Computed values

LAK + Landauer transport predicts that the Σ25 (430)[001] symmetric tilt grain boundary in fcc Ir (remark: the same calculation in r2SCAN missed its lab check) has a specific resistance of 0.423 fΩ m², a mean electron reflection probability of 45.8 % and a Landauer conductance per area of 1.084 ×10¹⁵ S/m². r²SCAN+rVV10//rev-vdW-DF2 predicts that the reaction Ir(EtCp)* + H* → Ir* + EtCpH* on Si-terminated IrSi(011) (axes b < a < c) (EtCpH: 1-ethylcyclopentadiene) (remark: this method puts whole depositions too far uphill) has a reaction energy (each species adsorbed separately) of 1.41 eV. r²SCAN with HSE06 band edges predicts that an As$_\text{B}$ center in c-boron nitride (remark: a further charge may be stable) has a highest stable charge of 2 e and a lowest stable charge of 0.00 e. r²SCAN-D4//ωB97X-D3(BJ) (ωB97X-V for some structures) predicts that an intermediate of the gas-phase oxidative addition MoCp(CO)(NO) + CH4 → MoH(CH3)Cp(CO)(NO) (singlet, with both the reactant and the product bonds) (remark: not checked against measurements) has an enthalpy at 298 K relative to the separated reactants of -48.8 kJ/mol. RPBE ΔSCF on r²SCAN+rVV10 geometries predicts that a surface Mo atom (bonded to 10 Mo, and to Cl of the adsorbate; 0.1 Å above the adsorbate-free surface's top heavy atom; one of 5 alike) beside the adsorbed product of the step TaCl5 → TaCl4* + Cl* on pristine molybdenum (110) substrate (surface concentration Γ = 0.89 nm⁻²) (remark: its lab check passed, but had no case like this; the product may have lower forms) has a core-level Mo 3d5/2 binding energy (from the Fermi level, calibrated to one measured line) of 227.71 eV and a core-level Mo 3d5/2 binding-energy shift (relative to the substrate's own line) of -0.19 eV. PBE0-D3(BJ) on r²SCAN+rVV10 geometries predicts that the reaction Si-O + HF → Si-F + H-O of one molecule with one Si-O bond in bond-switching model of amorphous SiO$_{2}$ at normal density (via the lowest-energy TS located among the bonds studied) (remark: barely checked against measurements; the glass is a bond-switching model; probably about 0.2 eV too low, to judge by coupled cluster on molecules; the attacked bond doesn't fully break) has an activation barrier (from the molecule's lowest state beside the bond) of 0.65 eV. r²SCAN predicts that an In atom (with a share of the trapped electrons; neighbours O at 2.24, 2.32, 2.48 and 2.54 Å; H at 2.06 Å; nearest metal In at 2.82 Å; 2.06 Å from the defect) at an O vacancy holding one H (charge -1; as H on metal; the missing O was bonded to 1 In and 2 Zn; nearest metals Zn at 1.8 Å, Zn at 2.0 Å, In at 2.2 Å, In at 3.2 Å and Zn at 3.3 Å) in amorphous In-Zn oxide (In:Zn = 1:2) (remark: not checked against measurements; a learned potential made the glass; it may ionize in a larger cell; metals trap two of the electrons, and in HSE06 such forms are almost never as stable as charge +1; without the cell's charged background, about 0.2 eV higher per unit of positive charge; with the core hole its sign may differ) has an initial-state In 1s binding-energy shift (relative to its element's mean in the defect-free film) of 0.74 eV and an initial-state In 1s binding-energy shift (relative to the same atom without the defect) of 0.51 eV. ωB97M-V//ωB97X-D3(BJ) predicts that gaseous Ru(cyclo[C(CH2CH2)CHCHCHCH])(EtCp) has a ground-state spin multiplicity of 2. HSE predicts that an O vacancy near the interface of monoclinic HfO$_{2}$(001) on amorphous SiO$_{2}$ (z = 2.0 Å into a-SiO$_{2}$ (z = 0 at interface 1), bonding neighbors: 2 Si) (remark: one site in one model; a nearby site is lower; a lower state of another sort isn't counted; this method missed its lab check) has an effective correlation energy U (charge +1) of -0.24 eV. RPBE predicts that ordered Sc-for-Al substitution (1 per 2 Al sites) in aluminium nitride [P6$_{3}$mc] (wurtzite, charge-neutral AlScN$_{2}$ cell, space group P3m1, Sc occupying entire (0001) planes, (10-10)[-12-10] shear with all other stress components relaxed) (remark: not checked against measurements; earlier instabilities weren't tested) has an ideal shear strength (first peak of the true stress) of 8.21 GPa, an engineering shear strain at the peak stress of 17.5 % and a change in the ideal shear strength from the pure host's of -54.3 %. DD-r²SCAN gives V$_\text{C}$–O$_\text{C}$ in 3C-carborundum [F-43m] (lowest-energy structure taken separately for each charge) (remark: not checked against measurements) a relaxation volume (charge 0) of -1.5 Å³, a slope of the formation energy with tensile biaxial strain in the (001) plane (charge 0, minimum over orientations) of -51 meV/%, a slope of the formation energy with tensile biaxial strain in the (001) plane (charge 0, maximum over orientations) of 69 meV/%, a slope of the formation energy with tensile strain under uniaxial stress along [110] (charge 0, minimum over orientations) of -107 meV/% and a slope of the formation energy with tensile strain under uniaxial stress along [110] (charge 0, maximum over orientations) of 181 meV/%. B3LYP-D4/C-PCM predicts that the second transition state in the aqueous cleavage of the Si-O bond of Si(CH3)2(OH)-OSiH3 (a cluster model of a low-k organosilicate) by HF2⁻ (3 further explicit waters, etchant at 1 mol/L, associative path; at this point: Si-O breaks and H transfer) has a Si-O distance (bond to the leaving group) of 2.104 Å and a magnitude of the imaginary frequency of 135 cm-1.